Calculations on a (111)-oriented surface of K2HfF6 (potassium fluorohafnate) (space group Fm-3m, #225) with r2SCAN meta-GGA yield a CO bond distance in the adsorbed state of 1.126 Å.